Calculated properties

compound  space group  method  remark  density of states within about 0.2 eV of the Fermi level [states/eV per atom]  mean Fermi velocity [10⁵ m/s]
In2NSb  P-4m2  DFT-PBEsol  doubtful  0.425  5.468